crystal	symmetry	method	remark	result
orthorhombic SmCsSiS$_4$	No. 19	r²SCAN+rVV10 and r²SCAN	signs depend on the cell's orientation	piezoelectric stress coefficient (e14) -0.01 C/m²; piezoelectric stress coefficient (e25) 0.02 C/m²; piezoelectric stress coefficient (e36) -0.04 C/m²
monoclinic MnZn$_2$Te$_3$	No. 9	r²SCAN+rVV10 and PBEsol+U	signs depend on the cell's orientation	piezoelectric stress coefficient (e31) 0.02 C/m²; piezoelectric stress coefficient (e32) 0.01 C/m²; piezoelectric stress coefficient (e33) -0.04 C/m²; piezoelectric stress coefficient (e35) 0.00 C/m²
monoclinic TeSe$_3$O$_9$	No. 9	DFT (r2SCAN)	signs depend on the cell's orientation	piezoelectric stress coefficient (e31) -0.49 C/m²; piezoelectric stress coefficient (e32) -0.29 C/m²; piezoelectric stress coefficient (e33) 0.05 C/m²; piezoelectric stress coefficient (e35) -0.43 C/m²
Ag3AuSe2	R32	DFT (r2SCAN)	signs depend on the cell's orientation	piezoelectric stress coefficient (e11) 0.21 C/m²; piezoelectric stress coefficient (e14) -0.11 C/m²
orthorhombic bromine nitrate (NO$_3$Br)	No. 19	r²SCAN+rVV10 and r²SCAN	signs depend on the cell's orientation	piezoelectric stress coefficient (e14) 0.00 C/m²; piezoelectric stress coefficient (e25) 0.01 C/m²; piezoelectric stress coefficient (e36) -0.23 C/m²
monoclinic Ag$_2$Y$_2$Se$_3$S	No. 8	DFT (r2SCAN)	signs depend on the cell's orientation	piezoelectric stress coefficient (e31) 0.37 C/m²; piezoelectric stress coefficient (e32) -0.41 C/m²; piezoelectric stress coefficient (e33) -0.04 C/m²; piezoelectric stress coefficient (e35) -0.01 C/m²
triclinic In$_3$ZnAsTe$_4$	No. 1	r²SCAN+rVV10 and r²SCAN	signs depend on the cell's orientation	piezoelectric stress coefficient (e31) 0.04 C/m²; piezoelectric stress coefficient (e32) 0.03 C/m²; piezoelectric stress coefficient (e33) -0.01 C/m²; piezoelectric stress coefficient (e34) -0.03 C/m²; piezoelectric stress coefficient (e35) 0.06 C/m²; piezoelectric stress coefficient (e36) 0.07 C/m²
rhombohedral InCaF$_3$	No. 160	DFT (r2SCAN)	signs depend on the cell's orientation	piezoelectric stress coefficient (e15) -0.13 C/m²; piezoelectric stress coefficient (e22) 0.46 C/m²; piezoelectric stress coefficient (e31) -0.21 C/m²; piezoelectric stress coefficient (e33) 0.97 C/m²
monoclinic AlGaCu$_2$Se$_2$S$_2$	No. 5	DFT (r2SCAN)	signs depend on the cell's orientation	piezoelectric stress coefficient (e14) 0.03 C/m²; piezoelectric stress coefficient (e16) 0.05 C/m²; piezoelectric stress coefficient (e21) 0.07 C/m²; piezoelectric stress coefficient (e22) -0.01 C/m²; piezoelectric stress coefficient (e23) -0.05 C/m²; piezoelectric stress coefficient (e25) 0.02 C/m²
triclinic SrBaSi$_4$O$_4$N$_4$	No. 1	DFT (r2SCAN)	signs depend on the cell's orientation	piezoelectric stress coefficient (e21) -0.02 C/m²; piezoelectric stress coefficient (e22) 0.15 C/m²; piezoelectric stress coefficient (e23) 0.09 C/m²; piezoelectric stress coefficient (e24) 0.01 C/m²; piezoelectric stress coefficient (e25) -0.01 C/m²; piezoelectric stress coefficient (e26) -0.16 C/m²
AgMnV2O7	C2	r²SCAN+U and HSE06	signs depend on the cell's orientation	piezoelectric stress coefficient (e34) 0.93 C/m²; piezoelectric stress coefficient (e36) 1.03 C/m²
rhombohedral manganese(II) titanate (MnTiO$_3$)	No. 161	r²SCAN+U and HSE06	signs depend on the cell's orientation	piezoelectric stress coefficient (e15) 2.24 C/m²; piezoelectric stress coefficient (e22) 1.16 C/m²; piezoelectric stress coefficient (e31) 1.06 C/m²; piezoelectric stress coefficient (e33) 3.01 C/m²
orthorhombic ordered In$_{0.2}$Al$_{0.8}$Sb	No. 44	r²SCAN+rVV10 and r²SCAN	signs depend on the cell's orientation	piezoelectric stress coefficient (e15) 0.09 C/m²; piezoelectric stress coefficient (e24) -0.07 C/m²; piezoelectric stress coefficient (e31) 0.08 C/m²; piezoelectric stress coefficient (e32) -0.09 C/m²; piezoelectric stress coefficient (e33) 0.00 C/m²
BeAg2GeSe4	I-4	DFT (r2SCAN)	signs depend on the cell's orientation	piezoelectric stress coefficient (e14) 0.32 C/m²; piezoelectric stress coefficient (e15) 0.00 C/m²; piezoelectric stress coefficient (e31) 0.00 C/m²; piezoelectric stress coefficient (e36) -0.03 C/m²
tetragonal CdHgMg$_2$Se$_4$	No. 121	r²SCAN+rVV10 and r²SCAN	signs depend on the cell's orientation	piezoelectric stress coefficient (e14) -0.26 C/m²; piezoelectric stress coefficient (e36) -0.28 C/m²
hexagonal CoCaOS	No. 186	r²SCAN and HSE06	signs depend on the cell's orientation	piezoelectric stress coefficient (e15) 0.30 C/m²; piezoelectric stress coefficient (e31) 0.51 C/m²; piezoelectric stress coefficient (e33) -0.06 C/m²
tetragonal SnHfO$_4$	No. 109	DFT (r2SCAN)	signs depend on the cell's orientation	piezoelectric stress coefficient (e15) 0.07 C/m²; piezoelectric stress coefficient (e31) -0.02 C/m²; piezoelectric stress coefficient (e33) 0.14 C/m²
Sn2B2O5	P1	DFT (r2SCAN)	signs depend on the cell's orientation	piezoelectric stress coefficient (e11) -0.21 C/m²; piezoelectric stress coefficient (e12) -0.01 C/m²; piezoelectric stress coefficient (e13) -0.11 C/m²; piezoelectric stress coefficient (e14) 0.18 C/m²; piezoelectric stress coefficient (e15) -0.12 C/m²; piezoelectric stress coefficient (e16) -0.07 C/m²
In3AsP2	Cc	r²SCAN+rVV10 and r²SCAN	signs depend on the cell's orientation	piezoelectric stress coefficient (e31) 0.00 C/m²; piezoelectric stress coefficient (e32) 0.00 C/m²; piezoelectric stress coefficient (e33) 0.00 C/m²; piezoelectric stress coefficient (e35) 0.00 C/m²
orthorhombic potassium difluoroiodate (KIO$_2$F$_2$)	No. 29	DFT (r2SCAN)	signs depend on the cell's orientation	piezoelectric stress coefficient (e15) 0.13 C/m²; piezoelectric stress coefficient (e24) 0.14 C/m²; piezoelectric stress coefficient (e31) 0.01 C/m²; piezoelectric stress coefficient (e32) 0.18 C/m²; piezoelectric stress coefficient (e33) 0.56 C/m²
tetragonal Zn$_3$P$_2$S$_8$	No. 118	DFT (r2SCAN)	signs depend on the cell's orientation	piezoelectric stress coefficient (e15) 0.00 C/m²; piezoelectric stress coefficient (e31) 0.00 C/m²
triclinic AlBaSi$_5$O$_2$N$_7$	No. 1	DFT (r2SCAN)	signs depend on the cell's orientation	piezoelectric stress coefficient (e11) 0.83 C/m²; piezoelectric stress coefficient (e12) -0.01 C/m²; piezoelectric stress coefficient (e13) 0.25 C/m²; piezoelectric stress coefficient (e14) -0.77 C/m²; piezoelectric stress coefficient (e15) -0.02 C/m²; piezoelectric stress coefficient (e16) -0.05 C/m²
trigonal ordered Cd$_{0.2}$Zn$_{0.8}$Se	No. 156	DFT (r2SCAN)	signs depend on the cell's orientation	piezoelectric stress coefficient (e15) -0.07 C/m²; piezoelectric stress coefficient (e22) 0.07 C/m²; piezoelectric stress coefficient (e31) -0.08 C/m²; piezoelectric stress coefficient (e33) 0.04 C/m²
TeSe2	P1	r²SCAN+rVV10 and r²SCAN	signs depend on the cell's orientation	piezoelectric stress coefficient (e11) 0.99 C/m²; piezoelectric stress coefficient (e12) 0.30 C/m²; piezoelectric stress coefficient (e13) -0.72 C/m²; piezoelectric stress coefficient (e14) -0.13 C/m²; piezoelectric stress coefficient (e15) -0.07 C/m²; piezoelectric stress coefficient (e16) 0.04 C/m²